Relaxed structures from a DFT study of O on S's site at the perfect screw dislocation in ZnS (F-43m)

They can include metastable forms and reference structures, such as a clean host or a free molecule. Learned potentials proposed many of the starting structures, and made any amorphous part.

The host after the guest has left (288 S and 288 Zn atoms), relaxed in r2SCAN:
576
Lattice="20.1315 -18.6379 1.9058 19.5898 18.6379 -1.9058 0 0 15.2456" pbc="T T T"
S 11.772 8.876 -0.851
Zn 24.979 6.656 -0.67
Zn 27.193 9.75 -0.741
S 16.178 5.772 -0.583
S 24.986 8.984 -0.598
Zn 13.971 9.646 -0.619
S 22.784 5.861 -0.547
Zn 18.369 6.577 -0.518
S 18.377 8.907 -0.5
Zn 20.567 9.712 -0.492
S 13.978 11.966 -0.526
S 20.563 12.04 -0.359
Zn 16.156 12.772 -0.368
Zn 22.751 12.842 -0.411
S 22.709 15.17 -0.18
S 16.134 15.096 -0.106
Zn 18.302 15.908 -0.087
S 1.89 -0.376 0.185
Zn 4.068 0.432 0.231
Zn 37.187 0.356 0.275
Zn 11.918 -2.746 0.397
S 35.003 -0.451 0.372
S 8.474 -0.349 0.419
S 4.04 2.756 0.455
Zn 6.231 3.541 0.627
Zn 32.737 3.451 0.648
Zn 30.567 0.34 0.702
S 6.236 5.868 0.675
S 29.852 -3.541 0.756
S 30.527 2.681 0.834
S 32.721 5.788 0.793
Zn 8.447 6.608 0.9
Zn 29.719 -5.822 0.965
Zn 28.305 6.622 1.018
Zn 10.671 9.67 1.03
Zn 9.8 -5.76 1.137
S 10.664 2.674 1.074
S 28.298 8.955 1.137
Zn 10.639 0.349 1.163
Zn 26.077 3.569 1.225
S 12.871 5.76 1.155
S 26.089 5.89 1.219
S 7.598 -6.553 1.32
S 28.304 -0.252 1.309
Zn 12.876 3.428 1.28
Zn 15.07 6.543 1.309
S 15.078 8.871 1.296
Zn 23.873 9.748 1.327
S 9.81 -3.429 1.37
S 17.29 2.678 1.442
S 23.89 2.769 1.415
S 19.481 5.816 1.392
Zn 21.672 6.621 1.364
S 21.679 8.95 1.404
Zn 17.267 9.673 1.406
Zn 19.477 3.487 1.472
S 17.266 12 1.53
S 23.87 12.078 1.472
Zn 5.301 -2.659 1.65
S 15.126 -0.466 1.561
Zn 17.306 0.35 1.636
Zn 23.888 0.45 1.597
Zn 19.449 12.807 1.562
Zn 28.172 -2.502 1.684
S 21.721 -0.377 1.685
Zn 31.784 -2.82 1.805
S 19.414 15.133 1.795
Zn 21.591 15.943 1.757
S 19.63 -3.516 2.028
Zn 21.797 -2.695 2.013
S 26.169 -3.455 2.083
Zn 15.247 -2.769 2.063
S 5.176 -0.353 2.118
Zn 0.776 0.396 2.114
S 38.315 -0.41 2.151
Zn 19.759 -15.153 2.333
S 17.518 -6.641 2.346
Zn 19.705 -5.842 2.28
S 13.08 -3.562 2.308
Zn 33.857 0.311 2.325
Zn 7.345 0.452 2.328
S 17.567 -15.95 2.383
S 19.755 -12.821 2.437
Zn 21.95 -12.026 2.448
S 21.952 -9.692 2.428
S 24.141 -6.566 2.352
Zn 15.336 -12.085 2.541
Zn 17.53 -8.971 2.451
Zn 24.151 -8.905 2.497
Zn 26.354 -5.81 2.458
S 31.666 -0.502 2.525
S 33.84 2.657 2.523
S 7.343 2.769 2.544
S 15.334 -9.753 2.585
Zn 13.109 -5.875 2.557
S 28.581 -9.697 2.698
Zn 31.618 6.586 2.725
Zn 29.425 3.49 2.78
S 9.555 5.809 2.836
Zn 10.911 -8.915 2.872
S 30.811 -6.653 2.896
Zn 9.549 3.476 2.936
S 29.411 5.824 2.895
S 10.907 -6.581 2.996
Zn 11.767 6.55 3.037
S 11.773 8.875 2.96
S 27.195 2.81 3.112
Zn 24.979 6.656 3.141
Zn 27.193 9.749 3.071
S 11.806 -0.525 3.216
Zn 27.161 0.505 3.237
S 13.979 2.639 3.216
S 16.178 5.772 3.228
S 24.986 8.983 3.214
Zn 13.971 9.645 3.193
Zn 33.001 -5.883 3.279
Zn 6.48 -5.78 3.259
Zn 16.172 3.441 3.329
Zn 22.776 3.534 3.322
S 22.784 5.86 3.264
Zn 18.369 6.577 3.294
S 18.377 8.907 3.311
Zn 20.566 9.712 3.32
S 13.978 11.966 3.287
Zn 8.595 -2.617 3.43
Zn 13.982 0.301 3.421
S 20.592 2.724 3.387
Zn 16.156 12.773 3.443
Zn 22.751 12.842 3.401
S 6.428 -3.445 3.507
S 25.004 -0.333 3.513
S 20.563 12.04 3.452
S 33.003 -3.581 3.626
S 18.43 -0.419 3.569
Zn 20.607 0.398 3.573
S 22.709 15.169 3.632
Zn 35.152 -2.768 3.727
S 16.134 15.096 3.705
Zn 18.303 15.908 3.725
S 22.904 -3.482 3.944
Zn 18.525 -2.736 3.914
Zn 25.049 -2.634 3.944
S 16.356 -3.551 3.986
S 1.89 -0.376 3.997
Zn 4.068 0.432 4.042
Zn 37.187 0.356 4.087
S 20.874 -15.914 4.226
S 20.821 -6.605 4.2
Zn 16.408 -5.873 4.247
Zn 23.013 -5.813 4.232
Zn 11.918 -2.746 4.209
S 35.003 -0.451 4.184
S 8.473 -0.349 4.23
Zn 16.448 -15.191 4.309
Zn 23.063 -15.115 4.27
Zn 18.641 -12.065 4.349
Zn 20.836 -8.938 4.326
S 4.04 2.756 4.266
S 16.444 -12.856 4.431
S 23.062 -12.784 4.357
S 18.642 -9.732 4.355
S 25.267 -9.663 4.42
S 27.487 -6.553 4.41
Zn 6.231 3.54 4.438
Zn 25.26 -11.997 4.472
Zn 14.225 -8.98 4.504
S 14.22 -6.654 4.451
Zn 30.567 0.339 4.513
Zn 32.737 3.45 4.459
S 6.236 5.868 4.486
Zn 27.479 -8.896 4.572
S 29.853 -3.54 4.563
S 30.527 2.68 4.645
S 32.721 5.788 4.604
S 12.017 -9.718 4.747
Zn 8.447 6.608 4.711
Zn 29.72 -5.82 4.775
Zn 28.305 6.621 4.829
Zn 10.67 9.671 4.841
Zn 9.8 -5.76 4.948
S 10.664 2.674 4.886
S 28.298 8.955 4.949
Zn 10.639 0.349 4.975
Zn 26.078 3.568 5.035
S 12.871 5.759 4.967
S 26.089 5.889 5.03
S 7.599 -6.553 5.132
S 28.305 -0.254 5.122
Zn 12.876 3.428 5.092
Zn 15.07 6.543 5.121
S 15.078 8.871 5.108
Zn 23.873 9.748 5.138
S 9.81 -3.429 5.181
S 23.89 2.769 5.226
S 19.481 5.816 5.203
Zn 21.672 6.621 5.175
S 21.679 8.95 5.216
Zn 17.267 9.673 5.218
S 17.29 2.678 5.253
Zn 19.477 3.487 5.283
S 17.266 12 5.341
S 23.87 12.078 5.283
S 15.126 -0.466 5.373
Zn 17.306 0.35 5.447
Zn 23.889 0.45 5.409
Zn 19.449 12.807 5.374
Zn 5.301 -2.659 5.461
Zn 28.173 -2.505 5.497
S 21.721 -0.377 5.496
Zn 31.783 -2.821 5.616
S 19.414 15.133 5.607
Zn 21.591 15.943 5.568
S 19.631 -3.516 5.84
Zn 21.798 -2.695 5.824
S 26.17 -3.456 5.896
Zn 15.247 -2.769 5.874
S 5.175 -0.353 5.93
Zn 0.776 0.396 5.925
S 38.315 -0.41 5.962
Zn 19.759 -15.153 6.145
Zn 19.705 -5.842 6.092
S 13.079 -3.562 6.12
Zn 33.857 0.31 6.137
Zn 7.345 0.452 6.139
S 17.567 -15.95 6.194
S 19.755 -12.821 6.248
S 21.952 -9.692 6.239
S 17.518 -6.641 6.157
S 24.141 -6.566 6.164
Zn 21.95 -12.026 6.26
Zn 17.53 -8.971 6.263
Zn 24.151 -8.905 6.308
Zn 26.355 -5.811 6.27
S 31.666 -0.503 6.337
S 33.84 2.657 6.335
Zn 15.336 -12.085 6.352
S 15.334 -9.753 6.397
Zn 13.109 -5.875 6.368
S 7.343 2.769 6.356
S 28.581 -9.697 6.509
Zn 31.618 6.586 6.536
Zn 29.425 3.489 6.591
S 9.554 5.809 6.647
Zn 10.911 -8.915 6.683
S 30.811 -6.652 6.707
Zn 9.548 3.476 6.747
S 29.411 5.824 6.706
S 10.907 -6.581 6.807
Zn 11.767 6.55 6.848
S 11.772 8.876 6.772
S 27.195 2.81 6.924
Zn 27.193 9.749 6.882
S 11.806 -0.525 7.027
Zn 27.161 0.505 7.049
S 13.979 2.638 7.027
S 16.178 5.771 7.04
Zn 24.979 6.656 6.952
S 24.986 8.983 7.025
Zn 13.971 9.645 7.004
Zn 33 -5.883 7.091
Zn 6.48 -5.78 7.07
Zn 16.172 3.441 7.14
Zn 22.776 3.534 7.133
S 22.784 5.86 7.075
Zn 18.369 6.577 7.105
S 18.377 8.907 7.122
Zn 20.567 9.712 7.131
S 13.977 11.966 7.098
Zn 8.595 -2.617 7.241
Zn 13.982 0.301 7.232
S 20.592 2.724 7.198
Zn 22.751 12.842 7.212
S 6.428 -3.445 7.318
S 25.005 -0.333 7.325
S 20.563 12.04 7.264
Zn 16.156 12.772 7.255
S 33.002 -3.581 7.438
S 18.43 -0.419 7.38
Zn 20.607 0.398 7.384
S 22.709 15.17 7.443
Zn 35.151 -2.768 7.538
S 16.133 15.096 7.517
Zn 18.302 15.908 7.537
Zn 18.525 -2.736 7.725
S 16.356 -3.551 7.798
S 22.904 -3.482 7.756
Zn 25.049 -2.635 7.756
S 1.89 -0.376 7.808
Zn 4.068 0.432 7.853
Zn 37.187 0.356 7.898
S 20.874 -15.914 8.038
S 20.821 -6.605 8.012
Zn 23.013 -5.813 8.044
Zn 11.918 -2.746 8.02
S 35.003 -0.451 7.995
S 8.474 -0.349 8.042
Zn 16.448 -15.191 8.121
Zn 23.063 -15.115 8.081
Zn 20.836 -8.938 8.138
Zn 16.408 -5.873 8.058
S 4.04 2.756 8.078
S 16.444 -12.856 8.242
S 23.062 -12.784 8.168
Zn 18.641 -12.065 8.161
S 18.642 -9.732 8.166
S 25.267 -9.664 8.232
S 27.487 -6.554 8.222
Zn 6.23 3.54 8.25
Zn 25.26 -11.998 8.284
Zn 14.225 -8.981 8.316
S 14.22 -6.654 8.262
Zn 30.567 0.339 8.324
Zn 32.737 3.45 8.27
S 6.236 5.868 8.298
Zn 27.479 -8.897 8.384
S 29.85 -3.54 8.374
S 32.721 5.788 8.415
S 30.527 2.68 8.457
Zn 8.447 6.608 8.522
S 12.017 -9.718 8.558
Zn 29.719 -5.82 8.586
Zn 28.305 6.621 8.641
S 10.664 2.674 8.697
Zn 10.67 9.671 8.652
Zn 9.8 -5.76 8.759
Zn 10.639 0.349 8.786
Zn 26.078 3.568 8.847
S 12.871 5.76 8.778
S 26.089 5.889 8.842
S 28.298 8.955 8.76
S 7.598 -6.553 8.943
S 28.305 -0.253 8.934
Zn 12.876 3.428 8.903
Zn 15.07 6.543 8.932
S 15.078 8.871 8.919
Zn 23.873 9.748 8.949
S 9.81 -3.429 8.993
S 23.89 2.769 9.038
S 19.481 5.816 9.014
Zn 21.672 6.621 8.987
S 21.68 8.95 9.027
Zn 17.267 9.673 9.029
S 17.29 2.678 9.064
Zn 19.477 3.487 9.095
S 23.87 12.078 9.094
S 15.126 -0.466 9.184
Zn 23.889 0.45 9.22
S 17.266 12 9.152
Zn 19.449 12.807 9.185
Zn 5.301 -2.659 9.273
Zn 28.172 -2.504 9.31
S 21.721 -0.377 9.308
Zn 17.306 0.35 9.259
Zn 31.78 -2.821 9.427
S 19.414 15.133 9.418
Zn 21.591 15.943 9.38
Zn 21.797 -2.695 9.635
S 19.631 -3.516 9.651
S 26.169 -3.456 9.708
Zn 15.247 -2.769 9.686
S 5.176 -0.353 9.741
Zn 0.775 0.396 9.736
S 38.315 -0.41 9.774
Zn 19.705 -5.842 9.903
S 13.079 -3.562 9.931
Zn 33.857 0.31 9.948
S 17.567 -15.95 10.005
Zn 19.759 -15.153 9.956
S 17.518 -6.641 9.968
S 24.141 -6.566 9.975
Zn 7.345 0.453 9.951
S 19.755 -12.821 10.06
Zn 21.95 -12.026 10.071
S 21.952 -9.692 10.051
Zn 17.53 -8.971 10.074
Zn 24.151 -8.905 10.12
Zn 26.355 -5.81 10.081
S 31.666 -0.503 10.148
S 33.84 2.657 10.146
Zn 15.336 -12.085 10.164
S 15.334 -9.753 10.208
Zn 13.109 -5.875 10.179
S 7.343 2.769 10.167
S 28.581 -9.697 10.321
Zn 31.618 6.586 10.348
Zn 29.425 3.49 10.402
Zn 10.911 -8.915 10.494
S 30.81 -6.651 10.518
S 9.554 5.809 10.459
S 29.411 5.825 10.517
S 10.907 -6.581 10.619
Zn 9.548 3.476 10.559
S 11.772 8.876 10.583
S 27.195 2.81 10.735
Zn 11.767 6.551 10.66
Zn 27.193 9.749 10.693
S 11.806 -0.525 10.839
S 13.979 2.639 10.838
Zn 24.979 6.656 10.764
S 24.986 8.983 10.837
Zn 13.971 9.645 10.816
Zn 33 -5.882 10.903
Zn 6.48 -5.78 10.882
Zn 27.161 0.506 10.86
Zn 22.776 3.534 10.944
S 16.178 5.772 10.851
S 22.784 5.86 10.887
Zn 18.369 6.577 10.916
S 18.377 8.907 10.934
Zn 20.567 9.712 10.943
S 13.977 11.966 10.909
Zn 13.982 0.301 11.044
S 20.592 2.724 11.009
Zn 16.172 3.441 10.952
Zn 22.751 12.842 11.023
S 6.428 -3.445 11.13
Zn 8.595 -2.617 11.053
S 25.004 -0.333 11.136
S 20.563 12.04 11.075
Zn 16.156 12.772 11.066
S 33 -3.581 11.249
S 18.43 -0.419 11.191
Zn 20.607 0.398 11.195
Zn 35.15 -2.768 11.35
S 16.133 15.096 11.328
S 22.709 15.169 11.255
Zn 18.302 15.907 11.348
Zn 18.525 -2.736 11.536
S 16.355 -3.551 11.609
S 22.904 -3.482 11.567
Zn 25.048 -2.634 11.568
S 1.89 -0.376 11.619
Zn 4.068 0.432 11.665
Zn 37.186 0.356 11.71
S 20.874 -15.914 11.849
S 20.821 -6.605 11.823
Zn 11.918 -2.746 11.831
S 35.002 -0.451 11.807
Zn 16.448 -15.191 11.932
Zn 23.063 -15.115 11.893
Zn 20.836 -8.938 11.949
Zn 16.408 -5.873 11.87
Zn 23.013 -5.813 11.855
S 8.473 -0.349 11.853
S 4.04 2.756 11.889
S 23.062 -12.784 11.98
Zn 18.641 -12.065 11.972
S 18.641 -9.732 11.977
S 25.267 -9.663 12.043
S 27.486 -6.554 12.034
S 16.444 -12.856 12.053
Zn 25.26 -11.998 12.095
Zn 14.225 -8.981 12.127
S 14.22 -6.654 12.073
Zn 30.568 0.34 12.136
Zn 6.231 3.541 12.061
Zn 32.737 3.451 12.082
S 6.236 5.868 12.109
Zn 27.479 -8.897 12.195
S 29.851 -3.54 12.188
S 32.721 5.788 12.227
S 30.527 2.681 12.268
Zn 8.447 6.608 12.334
S 12.017 -9.718 12.37
Zn 29.718 -5.821 12.398
S 10.664 2.674 12.509
Zn 28.305 6.622 12.452
Zn 10.67 9.671 12.464
Zn 9.8 -5.76 12.571
Zn 10.639 0.349 12.598
S 12.871 5.76 12.589
S 28.298 8.955 12.571
S 28.305 -0.252 12.745
Zn 12.876 3.428 12.715
Zn 26.077 3.569 12.658
S 26.089 5.89 12.653
Zn 15.07 6.543 12.744
S 15.078 8.871 12.731
S 7.599 -6.553 12.754
S 9.81 -3.429 12.804
S 23.89 2.769 12.849
S 19.481 5.816 12.826
Zn 21.672 6.621 12.798
S 21.679 8.95 12.839
Zn 17.267 9.673 12.841
Zn 23.873 9.748 12.761
S 17.29 2.678 12.876
Zn 19.477 3.487 12.906
S 23.87 12.078 12.906
S 15.126 -0.466 12.996
Zn 23.888 0.45 13.031
S 17.266 12 12.964
Zn 19.449 12.807 12.997
Zn 5.301 -2.659 13.084
Zn 28.172 -2.502 13.119
S 21.721 -0.377 13.119
Zn 17.306 0.35 13.07
Zn 31.781 -2.821 13.239
S 19.414 15.133 13.229
Zn 21.591 15.943 13.191
Zn 21.796 -2.695 13.446
S 19.63 -3.516 13.462
S 26.169 -3.456 13.519
Zn 15.247 -2.769 13.497
Zn 0.775 0.396 13.548
S 5.175 -0.353 13.553
S 38.315 -0.41 13.585
Zn 19.705 -5.842 13.715
S 13.08 -3.562 13.742
S 17.567 -15.95 13.817
Zn 19.759 -15.153 13.767
S 17.518 -6.641 13.78
S 24.141 -6.566 13.787
Zn 33.857 0.31 13.76
Zn 7.345 0.453 13.762
S 19.755 -12.821 13.871
Zn 21.95 -12.026 13.883
S 21.952 -9.692 13.862
Zn 17.53 -8.971 13.885
Zn 24.151 -8.905 13.931
Zn 26.354 -5.811 13.892
Zn 15.336 -12.085 13.975
S 15.334 -9.753 14.019
Zn 13.109 -5.875 13.991
S 31.666 -0.502 13.96
S 33.84 2.657 13.957
S 7.343 2.769 13.978
S 28.581 -9.697 14.132
Zn 29.425 3.49 14.214
Zn 31.618 6.586 14.159
Zn 10.911 -8.915 14.306
S 30.81 -6.651 14.33
S 9.554 5.809 14.27
S 29.411 5.825 14.329
S 10.907 -6.581 14.43
Zn 9.548 3.476 14.37
S 27.195 2.811 14.547
Zn 11.767 6.551 14.471
S 13.979 2.639 14.65
Zn 33 -5.882 14.713
Zn 6.48 -5.78 14.693
S 11.806 -0.525 14.65
Zn 27.159 0.508 14.671
S 20.592 2.724 14.821
Zn 16.172 3.441 14.763
Zn 22.776 3.534 14.756
S 6.428 -3.445 14.941
Zn 8.595 -2.617 14.864
S 25.004 -0.333 14.947
Zn 13.982 0.301 14.855
S 18.43 -0.419 15.003
Zn 20.607 0.399 15.007
S 33.001 -3.58 15.06
Zn 35.151 -2.768 15.161
Zn 18.525 -2.736 15.348
S 16.356 -3.551 15.42
S 22.903 -3.482 15.378
Zn 25.047 -2.634 15.378
S 20.821 -6.605 15.635
S 20.874 -15.914 15.661
Zn 16.448 -15.191 15.743
Zn 23.063 -15.115 15.704
Zn 16.408 -5.873 15.681
Zn 23.013 -5.813 15.666
S 23.062 -12.784 15.791
Zn 18.641 -12.065 15.783
S 18.641 -9.732 15.789
Zn 20.836 -8.938 15.76
S 27.486 -6.554 15.845
S 16.444 -12.856 15.865
Zn 25.26 -11.998 15.906
S 25.267 -9.663 15.855
Zn 14.225 -8.98 15.938
S 14.22 -6.654 15.885
Zn 27.479 -8.897 16.007
S 12.017 -9.717 16.181
